Q: What does r2SCAN meta-GGA give for PtSiS (Pca21)?
A: The lowest optical phonon at the zone centre (negative if imaginary) is 119.1 cm⁻¹.

Q: What does DFT (PBEsol) give for YNiP2 (I-4m2)?
A: The volume is 16.1 Å³ per atom.

Task: estimate the r2SCAN meta-GGA result for a neutral Hf vacancy (site 1 of 2) in Hf3MnN (Cmcm) (30-atom cell, from the pure elements) (remark: doubtful: the cells may be in different spin or electronic states, so their differences needn't come from the stated change).
Answer: defect formation energy 2.29 eV

Q: What does DFT-LDA give for Sc3Pd2Zn (P4/mmm)?
A: The density of states within about 0.2 eV of the Fermi level is 0.710 states/eV per atom.

Task: estimate the HSE06 hybrid DFT result for Cu3Pd5Sn3 (Cm).
Answer: energy of formation -0.48 eV per atom

Task: estimate the DFT (PBEsol) result for Hg_Al in Ta3AlC2 MAX phase (12.5% Hg).
Answer: density of states within about 0.4 eV of the Fermi level 0.250 states/eV per atom

Task: estimate the r²SCAN+D3(BJ)-ATM result for the Ba2Pt2In(1 0 0) surface (C2/c) (10.1 Å film) (remark: doubtful: it includes the strain energy of another functional's geometry).
Answer: surface energy 0.74 J/m²

Q: What does PET-MAD-S 1.6+D3(BJ) (machine-learned potential) give for ordered GaSe0.375S0.625 (Cm)?
A: The volume is 22.5 Å³ per atom.

Q: What does HSE06 hybrid DFT give for the TaCoCuAl(1 1 0) surface (F-43m) (4.2 Å film)?
A: The theoretical smallest direct gap is 0.512 eV.

Q: What does OFR2 give for neutral V_Ge (next to 4 Si) in ordered Ge1.5Si3.5C (P3m1) (48-atom cell, from the pure elements) (remark: doubtful: it includes the strain energy of another functional's geometry)?
A: The defect formation energy is 1.65 eV.

Q: What does DFT (PBEsol) give for the (11-20) surface of KLaSSe (R3m) (10.8 Å film)?
A: The surface energy is 0.67 J/m².

Task: estimate the HSE06 hybrid DFT result for P substituting for N (site 2 of 4) in Ca4TiN4 (P-1) (1 in 16).
Answer: theoretical widest gap near the Fermi level 2.306 eV and theoretical gap between filled and empty levels 2.306 eV

Q: What does HSE06 hybrid DFT give for neutral Ag_i in AuAg12Sn6 (R-3) (38-atom cell)?
A: The density of states within about 0.4 eV of the Fermi level is 0.240 states/eV per atom.

Task: estimate the r²SCAN+rVV10 result for ordered TaW0.5Mo0.5N2 (P2/m).
Answer: density of states within about 0.4 eV of the Fermi level 0.379 states/eV per atom

Task: estimate the DFT-LDA result for the Mn2FeAs(1 1 0) surface (F-43m) (10.0 Å film) (remark: doubtful).
Answer: work function 4.80 eV

Q: What does mBEEF give for a sheet of HgTeCl (P-1) (1 layer) (remark: doubtful: it includes the strain energy of another functional's geometry)?
A: The energy of formation is -0.43 eV per atom.

Q: What does DFT (PBEsol) give for a neutral Pt vacancy (site 3 of 7) in Pt7PdGe2Si6 (Pm) (32-atom cell)?
A: The density of states within about 0.4 eV of the Fermi level is 0.249 states/eV per atom.

Q: What does DFT (PBEsol) give for a (11-20) slab of gadolinium diboride (about 8 Å thick, with Y for the outermost Gd)?
A: The net moment is 1.42 μB per atom.

Task: estimate the PBEsol+DMFT result for the (10-11) surface of TiPt2Al4 (R-3m) (10.9 Å film).
Answer: largest lasting moment of a d shell in the paramagnet 0.581 μB, largest instantaneous moment of a d shell 1.736 μB and mass enhancement of the quasiparticles 1.212

Task: estimate the HSE06 hybrid DFT result for the lithium ozonide(1 0 0) surface (Imm2) (5.4 Å film) (remark: doubtful: it includes the strain energy of another functional's geometry).
Answer: surface energy 0.09 J/m²

Task: estimate the DFT (PBEsol) result for a neutral W vacancy in Ta5WAl2C4 (P-3m1) (48-atom cell).
Answer: density of states within about 0.4 eV of the Fermi level 0.264 states/eV per atom

Task: estimate the PET-OMAD-S (machine-learned potential) result for marcasite-type ruthenium dinitride.
Answer: energy of formation 0.13 eV per atom

Task: estimate the MACE-MPA-0 (machine-learned potential) result for B3AlNAsP2 (Pm).
Answer: energy of formation -0.33 eV per atom

Task: estimate the MS-PBEl result for NbMoSe3Te (Pmn21).
Answer: theoretical band gap 0.00 eV